{"compound": "W3Mo4", "space_group": "C2/m, no. 12", "system": "(110) slab, 12.9 Å film", "method": "EAM (force field)", "surface energy [J/m²]": 2.53}
{"compound": "KMo3S3", "space_group": "P63/m", "system": "(0001) surface, 6.6 Å film", "method": "PBE", "remark": "doubtful: it includes the strain energy of another functional's geometry", "surface energy [J/m²]": 1.02}
{"compound": "TaN", "space_group": "P6_3/mmc, no. 194", "system": "(10-10) slab, 7.7 Å film", "method": "AM05", "remark": "doubtful: it includes the strain energy of another functional's geometry", "surface energy [J/m²]": 2.61}
{"compound": "TiNbInC", "space_group": "P-6m2", "system": "(11-20) surface, 7.9 Å film", "method": "r²SCAN", "remark": "doubtful: it includes the strain energy of another functional's geometry", "surface energy [J/m²]": 2.29}
{"compound": "Th3Si2", "space_group": "P4/mbm, no. 127", "system": "(101) slab, 5.4 Å film", "method": "r²SCAN", "surface energy [J/m²]": 1.56}
{"compound": "GaAs", "system": "(110) slab, 4.1 Å film", "method": "LDA", "surface energy [J/m²]": 0.66, "experiment": "surface energy 0.86 J/m² (zinc-blende, (110) face)"}
{"compound": "Pb5S3Se2", "space_group": "R-3m, no. 166", "system": "(11-20) slab, 8.5 Å film", "method": "LDA", "remark": "doubtful: it includes the strain energy of another functional's geometry", "surface energy [J/m²]": 0.44}
{"compound": "AgCuIn4", "space_group": "I422, no. 97", "system": "(100) slab, 10.2 Å film", "method": "r²SCAN", "surface energy [J/m²]": 0.59}
{"compound": "WHfO4", "space_group": "Pmn2_1, no. 31", "system": "(100) slab, 7.6 Å film", "method": "r²SCAN", "remark": "doubtful: it includes the strain energy of another functional's geometry", "surface energy [J/m²]": 1.50}
{"compound": "K2PtC2", "space_group": "P-3m1, no. 164", "system": "(11-20) slab, 5.1 Å film", "method": "r²SCAN", "surface energy [J/m²]": 0.32}
{"compound": "Cd4S3Se", "space_group": "P3m1", "system": "(11-20) surface, 10.6 Å film", "method": "AM05", "remark": "doubtful: it includes the strain energy of another functional's geometry", "surface energy [J/m²]": 0.32}
{"compound": "CoNiCu", "space_group": "P3m1, no. 156", "system": "(11-20) slab, 4.9 Å film", "method": "r²SCAN", "remark": "doubtful: it includes the strain energy of another functional's geometry", "surface energy [J/m²]": 2.25}
{"compound": "Zr3Te2S", "space_group": "R32, no. 155", "system": "(10-10) slab, 5.5 Å film", "method": "PBEsol", "remark": "doubtful: it includes the strain energy of another functional's geometry", "surface energy [J/m²]": 1.08}
{"compound": "Ti2AuCu", "space_group": "P4mm, no. 99", "system": "(110) slab, 6.8 Å film", "method": "PBEsol", "surface energy [J/m²]": 1.90}
{"compound": "Ta3Ge2Si4", "space_group": "C222, no. 21", "system": "(001) slab, 13.3 Å film", "method": "PET-OMat-S (machine-learned potential)", "surface energy [J/m²]": 2.07}
{"compound": "chalcopyrite AgGaS2", "space_group": "I-42d", "system": "(110) surface, 4.1 Å film", "method": "r²SCAN", "surface energy [J/m²]": 0.39}
{"compound": "Ti2NCl", "space_group": "P-6m2, no. 187", "system": "(11-20) slab, 6.0 Å film", "method": "PBE", "surface energy [J/m²]": 0.94}
{"compound": "NiCu2", "space_group": "Immm, no. 71", "system": "(010) slab, 9.0 Å film", "method": "PBEsol", "remark": "doubtful: it includes the strain energy of another functional's geometry", "surface energy [J/m²]": 2.41}
{"compound": "MnFeB2", "space_group": "Pmc21", "system": "(010) surface, 12.1 Å film", "method": "MACE-MPA-0 (machine-learned potential)", "surface energy [J/m²]": 2.74}
{"compound": "Ca2N", "space_group": "R-3m, no. 166", "system": "(11-20) slab, 3.6 Å film", "method": "PBE+D3(BJ)", "remark": "doubtful: it includes the strain energy of another functional's geometry", "surface energy [J/m²]": 0.76}
{"compound": "MgZn2Te3", "space_group": "P3m1", "system": "(11-20) surface, 8.7 Å film", "method": "SevenNet-0 (machine-learned potential)", "surface energy [J/m²]": 0.24}
{"compound": "Cs2SnI6", "space_group": "Fm-3m, no. 225", "system": "(111) slab, 13.9 Å film", "method": "AM05", "remark": "doubtful: it includes the strain energy of another functional's geometry", "surface energy [J/m²]": 0.06}
{"compound": "SrRu2As2", "space_group": "I4/mmm, no. 139", "system": "(100) slab, 8.3 Å film", "method": "r²SCAN", "remark": "doubtful: it includes the strain energy of another functional's geometry", "surface energy [J/m²]": 1.49}
{"compound": "BaAg2TiS4", "space_group": "I222, no. 23", "system": "(010) slab, 3.5 Å film", "method": "PET-OMat-S (machine-learned potential)", "surface energy [J/m²]": 0.20}